Simulation summary

| Compound | Space group | Case | Method | Maximum local magnetic moment at a rigid opening of 0.25 Å [μB] | Maximum local magnetic moment at a rigid opening of 0.45 Å [μB] | Maximum local magnetic moment at a rigid opening of 0.51 Å [μB] | Maximum local magnetic moment at a rigid opening of 0.65 Å [μB] | Maximum local magnetic moment at a rigid opening of 0.9 Å [μB] | Maximum local magnetic moment at a rigid opening of 1.4 Å [μB] |
|---|---|---|---|---|---|---|---|---|---|
| elemental iron | Im-3m, no. 229 | brittle cleavage along a (110) sheet of Sb solutes occupying Fe lattice sites, 4.55 Sb per nm² or 1 per 4 primitive cells of the plane, neutral cell, cut between atomic planes 1.97 Å apart | DFT-PBEsol | 2.44 | 2.49 | 2.51 | 2.53 | 2.56 | 2.57 |